DFT results

At the r²SCAN+rVV10 level, the (011) surface of C4N4S3 (Pbcn) shows a surface energy of 0.19 J/m².
At the r2SCAN level, a (321) slab of La2Se4Sr (I-42d) shows a surface energy of 0.64 J/m².
At the r2SCAN level, a (210) slab of As2NbNi4 (P4_2/mnm) (without spin polarization) shows a surface energy of 1.60 J/m².
At the r2SCAN level, a (010) slab of AlCa2NiO5 (Ima2) shows a surface energy of 1.48 J/m².
According to r²SCAN+rVV10, a (001) slab of As2Cl (C2/m) has a surface energy of 0.16 J/m².
According to r²SCAN+rVV10, a (110) slab of B10F12 (I4_1/a) has a surface energy of 0.16 J/m².
According to r2SCAN, the (102) surface of Ru2Ge3 (P-4c2) (remark: may be polar) has a surface energy of 1.57 J/m².
At the r2SCAN level, a (110) slab of Co2Ni3Th (Cmmm) shows a surface energy of 2.02 J/m².
According to r2SCAN, a (112) slab of Nb4O11Sr4 (P4/mmm) has a surface energy of 1.07 J/m².
At the r²SCAN+rVV10 level, a (111) slab of BaFSe (C2/m) shows a surface energy of 0.47 J/m².
At the r2SCAN level, a (021) slab of Mn2NZn (Cmcm) shows a surface energy of 1.43 J/m².
According to r²SCAN+rVV10, a (130) slab of AsBiCa2O6 (Cmc2_1) has a surface energy of 0.77 J/m².
According to r2SCAN, a (112) slab of O11Ra4Ta4 (P4/mmm) has a surface energy of 1.16 J/m².
According to r²SCAN+rVV10, the (110) surface of Ba5Bi2O2 (C2/m) (remark: perhaps lowered by a distortion) has a surface energy of 0.52 J/m².
According to r2SCAN, a (31-1) slab of O10Se3Y2 (C2/c) has a surface energy of 0.37 J/m².
At the r²SCAN+rVV10 level, the (211) surface of Ga4SnSb2Se (I-42m) shows a surface energy of 0.67 J/m².
According to r2SCAN, a (011) slab of AsFeTa (Pnma) has a surface energy of 1.50 J/m².
According to r²SCAN+rVV10, a (10-2) slab of BrClTe (P2_1/c) (remark: perhaps lowered by a distortion) has a surface energy of 0.22 J/m².
At the r²SCAN+rVV10 level, a (11-1) slab of Pb2Se4Si (P2_1/c) (remark: perhaps lowered by a distortion) shows a surface energy of 0.36 J/m².
According to r²SCAN+rVV10, a (010) slab of diselenium diiodide (Se2I2) (Aea2) has a surface energy of 0.17 J/m².
At the r2SCAN level, a (100) slab of Ni6Pr12Tl (Im-3) (without spin polarization) shows a surface energy of 0.99 J/m².
At the r²SCAN+rVV10 level, a (10-2) slab of metaarsenic acid (HAsO3) (P-1) (remark: perhaps lowered by a distortion) shows a surface energy of 0.32 J/m².
At the r²SCAN+rVV10 level, a (100) slab of CaSnSr (Pnma) shows a surface energy of 0.74 J/m².
According to r2SCAN, a (301) slab of OsSb5Ti10 (I422) has a surface energy of 1.51 J/m².